DFT results

Calculations on inward diffusion of N at the Si-terminated ZrSi2(021) surface (axes c < a < b, the most weakly bound atom of an adsorbed layer of 4.9 N atoms/nm² (3 per cell), with the others left on the surface, from its most stable site up to 2.58 Å deep to that 2.58 to 5.16 Å deep) with BEEF-vdW on rescaled rev-vdW-DF2 geometries (remark: not checked against measurements; a lower route may have been missed) yield an overall activation barrier Ea (not ZPE-corrected) of 2.37 eV.
With r2SCAN, we obtain for N incorporated on the S sublattice in zinc blende ZnS (space group F-43m, #216) (total spin moment of 0 μB in the +1 charge state and 1 μB in the 0 charge state) (remark: it has rearranged away from the named sites; one charge would lose its carrier to a band; this method missed its lab check) a charge-state transition level (0/+1) referenced to the VBM of -0.54 eV and a charge-state transition level (0/+1) under the CBM of 3.25 eV.
With HSE06, we obtain for Ag on Hf's site in HfZrO4 (space group Pc) (polar orthorhombic phase, Hf and Zr in alternate (001) planes, charge +1, spin 1, about C1 symmetry, nucleus: Zr with 7 O at 2.02 to 2.26 Å, 4.37 Å from the atom with the most spin) (remark: hardly checked against measurements for such a metal; a lower, rearranged state exists; the isotropic part lacks core polarization) an axial hyperfine parameter b of ⁹¹Zr (defined by A∥ = a + 2b) of -0.37 MHz.
With r2SCAN, we obtain for interstitial F at the C core of the 90° Shockley partial in SiC (space group F-43m) (Burgers vector 1/6⟨112⟩, line along ⟨110⟩, glide plane (111), core structure: glide set, with the double-period reconstruction, one defect per 12.3 Å of line) a nearest-neighbor distance of F at the dislocation core, charge state 0 of 1.61 angstrom, a q_Löwdin(F) at the dislocation core, defect charge q = 0 of -0.44 e, a Hirshfeld-projected atomic moment of fluorine at the dislocation core for defect charge 0 of 0.05 μ_B, a distance of the lowest-energy site from the dislocation core centre, charge state 0 of 0.8 angstrom and an excess Voronoi volume of its most stable site in the clean dislocation core, for charge state 0 of 0.7 %.
Calculations on Na on Si's site in Ni2Si (space group Pnma) with optB86b-vdW on r2SCAN geometries (remark: not checked against measurements) yield a solution energy of Na relative to bulk Na and bulk Si of 2.89 eV.
Calculations on Zn incorporated on the Al sublattice neighboring Y incorporated on the Al sublattice in wurtzite aluminum nitride (space group P63mc, #186) (charge +1, spin 1, about C1 symmetry, nucleus: Y with 5 N at 2.14 to 2.86 Å, part of the defect, 2.18 Å from the atom with the most spin) with HSE06 (remark: the isotropic part lacks core polarization) yield a smallest-magnitude principal value of the ⁸⁹Y hyperfine tensor of -5.58 MHz, a ⁸⁹Y principal hyperfine coupling constant (intermediate in magnitude) of -6.09 MHz and a largest-magnitude principal value of the ⁸⁹Y hyperfine tensor of -22.6 MHz.
With r2SCAN with HSE06 band edges, we obtain for Sc incorporated on the Pb sublattice in PZT 50/50 (space group R3m, #160) (at the 3a Wyckoff position with 9 O nearest neighbours, average distance 2.77 Å) (remark: a further charge may be stable; this method missed its lab check) an only stable charge state q of 1 e.
With r2SCAN, we obtain for Y incorporated on the Hf sublattice neighboring S incorporated on the O sublattice in monoclinic hafnium oxide (space group P21/c, #14) (charge state +1, at the O site coordinated by 3 Hf at 2.04–2.14 Å) (remark: such values missed their lab check) an initial-state O 1s core-level binding-energy shift relative to the perfect crystal (single atom 3.3 Å from the defect center, lower value of the 2 inequivalent sites at that distance) of 0.16 eV, an initial-state O 1s core-level shift (CLS, binding-energy scale) from pristine bulk for one atom in the shell 3.3 Å from the defect center, higher in value of the shell's 2 site classes of 0.46 eV, a defect-induced change in the 1s binding energy of one oxygen atom 3.4 Å from the center of the defect (initial-state model, relative to the perfect crystal) of 0.12 eV, a mean initial-state O 1s binding energy shift of 2 atoms at 3.7 Å from the defect centre, relative to the pristine crystal of 0.10 eV, a defect-induced change in the 1s binding energy of one oxygen atom 4.6 Å from the center of the defect (initial-state model, relative to the perfect crystal) of 0.31 eV and a defect-induced change in the 1s binding energy of one oxygen atom 4.7 Å from the center of the defect (initial-state model, relative to the perfect crystal) of 0.53 eV.
Calculations on B incorporated on the Si sublattice in zircon-type hafnium silicate (total spin moment of 2 μB in the +1 charge state and 1 μB in the 0 charge state) with HSE06 (remark: the same atoms are lower as another defect; from an extrapolated curve; such barriers missed their lab check, and real ones can be far lower) yield a classical thermal barrier for hole capture from the 1D configuration-coordinate model, starting charge state 0 of 0.05 eV and a ΔEb for h⁺ capture (Marcus), initial charge state 0 of 0.05 eV.
With r2SCAN on r2SCAN+rVV10 geometries, we obtain for a Co atom (bonded to 5 C and Co; one of 2 alike) of intact adsorbed dicobalt hexacarbonyl tert-butylacetylene on bare monoclinic ZrO2(-111) (coverage 0.75 per nm²) (remark: at best metastable, as a reacted form is lower) an initial-state Bader charge of Co (no core hole) of 0.60 e, a Bader charge on Co in the core-hole state, including the charge of the hole of 0.41 e, a screening electrons gained by the adsorbate with the core hole (Bader count, which overstates charge transfer) of 0.16 and a highest minus lowest initial-state Co 2p3/2 core-level shift (CLS) among like atoms of 0.20 eV.
Calculations on Ru incorporated on the Ti sublattice in rutile (titanium dioxide) (charge 0, spin 1, about D2h symmetry, nucleus: O with 2 Ti at 1.91 to 1.97 Å and 1 Ru at 2.00 Å, 2.0 Å from the atom with the most spin, mean of 4 alike) with r2SCAN on HSE06 geometries (remark: in a test radical the isotropic part was over 25% off the all-electron value) yield a ¹⁷O A_iso of -3.70 MHz and an A_dip(¹⁷O) (A∥ = A_iso + 2A_dip) of -4.85 MHz.
Calculations on AlH(CH3) coadsorbed with a pre-existing acetylacetonate adlayer (2.4 acac per nm²) on an Al/Ni-terminated NiAl(110) slab (1.64 nm² cell, acac: acetylacetonate) with optB88-vdW//rev-vdW-DF2 (remark: the same calculation in rev-vdW-DF2 missed its lab check on clean surfaces) yield a ΔEf vs. Al(s) and CH4(g) of -1.05 eV.
Calculations on Al_5 on clean TaC(100) (unreacted adsorbed state) with r2SCAN+rVV10 (remark: this method missed its lab check; a larger cell may hold a lower, longer shape) yield an E(heaped or upright) − E(flat-lying) of 0.03 eV.
Calculations on MoO2Cl2 adsorbed on GaN(10-10) with one OH on each top Ga and one H on each top N (molecular adsorption, coverage 1.01 nm⁻²) with r2SCAN+rVV10 yield a Bader charge on the adsorbate (net, positive for electron loss) of -0.11 e and a vacuum level shift upon adsorption of 1.10 eV.
With DD-PBE0 on HSE06 geometries, we obtain for Fe on Ga's site next to Si on Ga's site in beta-Ga2O3 (space group C2/m) (charge +1, spin 5/2, on the Ga site with 4 O at a mean 1.84 Å and the Ga site with 6 O at a mean 2.00 Å, about Cs symmetry) a summed spin population Σρ(Fe) of 4.33 electrons, a summed spin population Σρ(Ga) of 0.03 electrons, a summed spin population Σρ(O) of 0.64 electrons and a summed spin population Σρ(Si) of 0.00 electrons.
Calculations on the gas-phase ligand exchange MoO2(acac)2 + Al(CH3)2Cl → MoO2(acac)Cl + Al(acac)(CH3)2 (acac: acetylacetonate) with PBE0-D3(BJ)//ωB97X-D3(BJ) (remark: not checked against measurements) yield a ΔHr(T = 298 K) of -83.7 kJ mol⁻¹.
With PBEsol ΔSCF on HSE06 geometries, we obtain for an N atom (bonded to 1 H at 1.01 Å and 2 Si at 1.68 to 1.72 Å; 1.5 Å from the defect's centre; 4.8 Å into the amorphous Si3N4 from the interface at the Ga face (0001) of GaN) at an N vacancy (charge +3; 3.7 Å into the amorphous Si3N4 from the interface at the Ga face (0001) of GaN) in a stack of Si3N4 on the polar faces of GaN (remark: atoms' shifts narrowly missed their lab check; one small model of the interface; includes a wider rearrangement of the stack; a bond of the stack has broken; a lower structure may be missing; includes this model's interface dipole) a N 1s CLS vs. the mean BE in the defect-free GaN interior of 1.61 eV, an initial-state (IS) core-level shift ΔEIS of N 1s, with the mean binding energy inside the defect-free GaN taken as zero of 0.51 eV and a core-hole screening term in the nitrogen 1s photoemission shift from the mean line inside the GaN before the defect is introduced of 1.10 eV.
With r2SCAN, we obtain for hcp-Ru STGB (20-21)[1-210] with Cr solute (Ru substitutional site, 3.5 Å off the boundary plane, 1 solute/0.72 nm²) (remark: this method missed its lab check) an E_seg vs. substitutional solute in bulk Ru (E_seg < 0: segregation favored) of 0.00 eV.
With TASK on r2SCAN geometries, we obtain for InAlP2 (P-4m2) containing 1.4×10²¹ Si atoms/cm³ in place of 12.5% of the Al atoms (ordered-alloy model without spin-orbit coupling, periodic arrangement of neutral dopant atoms, undoped bulk r2SCAN cell dimensions) (remark: the same calculation in HSE06 missed its lab check; the Fermi level is uncertain; the sampled k-points may miss some valleys) a Fermi energy measured from the top of the valence band of 2.692 eV.
Calculations on an O atom (bonded to 3 Ga; 3.44 Å from the defect) at interstitial H (charge +1; as a hydroxyl; nearest metals Ga at 2.4 Å, Ga at 2.5 Å, Ga at 2.9 Å, Ga at 3.1 Å and Zn at 3.3 Å) in amorphous Ga-Zn mixed oxide with a molar Ga-to-Zn ratio of 5:1 with HSE06 on r2SCAN geometries (remark: such values missed their lab check; a learned potential made the glass) yield a ¹⁷O quadrupole coupling constant (C_Q) of 6.36 MHz.
Calculations on a C atom (in C4H12O4Ti; bonded to 3 H and O; one of 4 alike) of reacted Ti(OMe)4 (turned into C4H12ClO4Ti (with Cl from the slab, on Si)) on (2×1)-reconstructed Si(100) surface with each dimer atom capped by one Cl (areal coverage of 0.85 per square nanometer) with r2SCAN ΔSCF on r2SCAN+rVV10 geometries (remark: its lab check passed, but had no case like this; other products may be lower) yield a C 1s binding energy (referenced to the vacuum level of the adsorbate-free surface, calibrated to one measured line) of 291.86 eV.
With HSE06 on r2SCAN geometries, we obtain for a Ga atom (bonded to 4 O; 3.41 Å from the defect) at an O vacancy holding two H (charge 0; as two H on metals; the missing O was bonded to 3 In and 1 Zn; nearest metals Zn at 2.3 Å, In at 2.3 Å, In at 2.4 Å, In at 2.5 Å and In at 3.0 Å) in amorphous In-Ga-Zn oxide (In:Ga:Zn = 1:3:6) (remark: such values missed their lab check; a learned potential made the glass) a ⁷¹Ga quadrupole coupling C_Q (eQV_zz/h) of -20.1 MHz.
Calculations on the etch reaction CaF2(s) + 2 CO(g) → CaF2(CO)2(g) of CaF2 bulk phase (space group Fm-3m) with r2SCAN+rVV10 yield a total reaction energy per atom removed of 3.84 eV.
With rev-vdW-DF2, we obtain for gaseous In(C13H25N2)(Me)2 (C13H25N2 has SMILES CC(=CC(C)=NC(C)(C)C)[N-]C(C)(C)C) (from the crystal with space group Fdd2, 2 formula units per primitive cell, hypothetical packing copied from the Al analogue) a total dipole moment of 1.55 D, a mean r(In–N) of 2.233 angstrom and a mean r(In–C) of 2.188 angstrom.
Calculations on V-for-Ta substitution in amorphous Ir45Ta55 (averaged over sites) with RPBE on r2SCAN geometries (remark: the same calculation in r2SCAN missed its lab check; a learned potential made the glass; only 2 sites gave a value; sites were chosen for an easy hop of the host's atom) yield an activation energy of the vacancy hop relative to that of Ta itself (difference in barriers minus vacancy binding) of 0.75 eV.
With PBEsol, we obtain for the band of the umbrella of CH3 bonded to Al (one mode per cell) at the reacting site after the step O-H* + O-AlMe2* → (O)2AlMe* + CH4 (earlier: AlMe3 monomer binds at O-H and loses Me as CH4) on amorphous InGaZnO4 with 6.9 OH per nm² (1.2 nm² cell) (remark: not checked against measurements; one small patch, and a learned potential made the glass; another conformer than in r2SCAN+rVV10; the product may have lower forms; rough, from few k-points) an IIR per cell (in-plane, x + y) of 15 km/mol.
Calculations on an interstitial Al atom in titanium disilicide (space group Cmcm, #63) with PBEsol on r2SCAN geometries (remark: not checked against measurements; it pushes an atom of Si off its site) yield a heat of solution of Al from bulk aluminum of 4.34 eV.
Calculations on an ordered monolayer of the carboxylic acid C8H8O2 (R-COOH → RCOO* + ½ H2, R = benzyl) on bare (110)-oriented molybdenum surface with r2SCAN+rVV10 on rev-vdW-DF2 geometries (remark: this kind of calculation missed its lab check; at one density or more, a carboxylate has bent over, and binds through its carbon too) yield a SAM packing density with the lowest energy per adsorbate (3.58 vs 4.09 vs 4.77) of 3.58 molecules/nm².
Calculations on O on As's site in Ga7AlAs8 (space group F-43m) (an ordered alloy, on the 16e site with 1 Al + 3 Ga neighbours at a mean 2.45 Å, with the pure elements as reservoirs) with rev-vdW-DF2 with HSE06 band edges (remark: not checked against measurements) yield an energy of defect formation with the Fermi level at the gap centre of -1.21 eV and a preferred defect charge q with the electron chemical potential at mid-gap of 1 e.
With r2SCAN, we obtain for an In atom (bonded to 5 O at 2.05 to 2.25 Å) in amorphous In-Zn oxide (In:Zn = 2:1) (defect-free, quenched sample 7) (remark: such values missed their lab check, which had only other elements; a learned potential made the glass) a C_Q(¹¹⁵In) of -198 MHz and a ηQ of 0.49.
With harmonic transition-state theory on RPBE//rev-vdW-DF2, we obtain for the reaction Co(iPr-amd)2* → Co(CH3CH(CH3)NC(CH2)NCH(CH3)CH3)(iPr-amd)* + H* on Si-terminated CoSi2(111) precovered with 4.0 CH3 per nm² (1.49 nm² cell, iPr-amd: N,N'-diisopropylacetamidinate) (remark: may be too fast, as any rise to the separated fragments isn't counted; may be bound too weakly, as this method favours another spin) a common logarithm of the reaction probability per surface collision from the gas phase at 300 °C, layer blocking not included of -31.2.
With LDA, we obtain for an antiparallel bilayer of WGe2N4 sliding from AbBcBbA BaAcAaB to AbBcBbA CbBaBbC stacking (stacking order: bottom → top, anions: uppercase) (remark: not checked against measurements) a fixed lattice constant (a = a_monolayer) of 2.982 angstrom, a sliding barrier (out of AbBcBbA BaAcAaB stacking) of 48.61 meV per unit cell, a sliding barrier per area (out of AbBcBbA BaAcAaB stacking) of 6.310 meV/Å², a sliding barrier (out of AbBcBbA CbBaBbC stacking) of 0.60 meV per unit cell and a peak interlayer shear stress (out of AbBcBbA BaAcAaB stacking) of 1304 MPa.